First-principles data

EAM (force field) gives NiAg (space group R3̄m, no. 166) a compression modulus of 117 GPa.
vdW-DF3-opt1 predicts that KNaCdTe₂ (space group I4̄m2, no. 119) has a compression modulus of 21 GPa.
PET-OMat-S (machine-learned potential) predicts that Ca₂RhCuGa (space group Imm2, no. 44) has a compression modulus of 60 GPa.
GGA-PBEsol gives Sc₂SnS₄ (space group C2/m, no. 12) a compression modulus of 57 GPa.
GGA-PBEsol predicts that InGaAlP₃ (space group Cmc2₁, no. 36) has a compression modulus of 78 GPa.
PET-OMat-S (machine-learned potential) gives ordered CuGe₂Sb₂.₅As₀.₅ (space group Cm, no. 8) a compression modulus of 48 GPa.
GGA-PBEsol gives Zn3In3AsP2Te3 (space group Cm) a compression modulus of 56 GPa.
GGA-PBEsol predicts that TaV₂ Laves phase (space group Fd3̄m, no. 227) has a compression modulus of 213 GPa. Experiment gives it a bulk modulus of 194 GPa (C15, 298 K).
GGA-PBEsol predicts that TiAl5 (space group C2/m) has a compression modulus of 96 GPa.
PET-OMat-S (machine-learned potential) gives Ti₂Nb₂Ru (space group R3̄m, no. 166) a compression modulus of 157 GPa.
r²SCAN gives rhombohedral BiAlO₃ a compression modulus of 140 GPa.
GGA-PBEsol gives HfTa₃CN₃ (space group Amm2, no. 38) a compression modulus of 321 GPa.
MACE-MPA-0 (machine-learned potential) predicts that Mg2Zn3O5 (space group R3m) has a compression modulus of 125 GPa.
PET-OMAD-S (machine-learned potential) gives SrPtZn (space group P-6m2) a compression modulus of 65 GPa.
GGA-PBEsol predicts that Li2AcGaSe3S (space group Cm) has a compression modulus of 52 GPa.
HSE06 predicts that InSc₃Ag₂ (space group P4/mmm, no. 123) has a compression modulus of 80 GPa.
PET-OMAD-S (machine-learned potential) predicts that La₂YSn (space group P4/mmm, no. 123) has a compression modulus of 49 GPa.
MACE-MPA-0 (machine-learned potential) gives ordered MgSi₀.₅Ge₀.₅As₂ (space group I4̄, no. 82) a compression modulus of 61 GPa.
GGA-PBEsol gives K₅NCl₂ (space group R3̄m, no. 166) a compression modulus of 15 GPa.
LDA gives ordered SnPbS₁.₅Se₀.₅ (space group Pmmm, no. 47) a compression modulus of 66 GPa.
HSE06 predicts that SnCGeSi₅ (space group Pmm2, no. 25) has a compression modulus of 94 GPa.
SevenNet-0 (machine-learned potential) predicts that SiCO2Cl (space group C2/m) has a compression modulus of 7 GPa.
GGA-PBEsol gives BeCu₂Cl₄ (space group I4̄2m, no. 121) a compression modulus of 33 GPa.
GGA-PBEsol gives ordered Sr₀.₂₅Ca₀.₇₅RhSn (space group I4mm, no. 107) a compression modulus of 60 GPa.